Calculated properties

Sr2TiNbO6 (I4/m), ε_[110] = +3%, uniaxial
functional: PBEsol+DMFT
calculated band gap: 0.00 eV

Y2S2Te (Immm)
functional: PBEsol
wavenumber of the lowest-lying optical phonon at the Brillouin zone centre (negative if imaginary): 34.10 cm-1

AgZn2InSe4 (I-42m), -3% biaxial strain in the (001) plane
functional: PET-OMat-S+D3(BJ) (machine-learned potential)
strain energy: 7.615 meV atom⁻¹
average in-plane stress (σ_xx + σ_yy)/2 (tensile > 0): -1.669 GPa

Rb2LiSb (F-43m)
functional: MACE-MPA-0 (machine-learned potential)
atomic volume: 34.2 A^3/atom

CaPdRuGe2 (I-4m2)
functional: r2SCAN
wavenumber of the lowest-lying optical phonon at the Brillouin zone centre (negative if imaginary): 140.3 cm-1

MgZr2Au (P4mm), lattice parameters set to MgZr2Rh values
functional: PBEsol
average DOS within approximately ±0.2 eV of the Fermi level: 0.571 states/eV per atom
average v_F: 4.072 10⁵ m/s
Drude ħω_p (rms average over x, y and z): 3.862 eV
ω_p (basal plane): 3.851 eV
c-axis unscreened plasma energy: 3.885 eV
bulk resistivity × MFP, directional mean: 15.64 10⁻¹⁶ Ω m²

antifluorite magnesium silicide, [001], [110] shear strain component = +1.5%
functional: r2SCAN
average nearest-neighbor distance: 2.724 angstrom
shortest Si nearest-neighbour distance: 2.724 angstrom
longest Si–neighbour distance in the first coordination sphere: 2.757 angstrom

Rb2LuScS4 (P-3m1)
functional: r2SCAN+D3(BJ)
wavenumber of the lowest-lying optical phonon at the Brillouin zone centre (negative if imaginary): 48.73 cm-1
mean clamped-ion dielectric constant: 4.876
zero-frequency electronic refractive index (directional average): 2.208
birefringence Δn (n_e − n_o): -0.255

InGa4As2Sb3 (Imm2), (001)-plane biaxial strain: +2%, cell clamped out of plane
functional: r2SCAN
wavenumber of the lowest-lying optical phonon at the Brillouin zone centre (negative if imaginary): 46.36 cm-1

K3BiSe4 (Cmmm)
functional: HSEsol
remark: doubtful
average DOS within approximately ±0.2 eV of the Fermi level: 0.280 states/eV per atom

Sn7C (Cm)
functional: r2SCAN
remark: without LO-TO splitting
highest Γ-point phonon frequency: 488 cm-1

HgAsAlSeTe3 (P1)
functional: LAK
remark: doubtful
hole effective mass (harmonic mean over directions): 0.898 m_e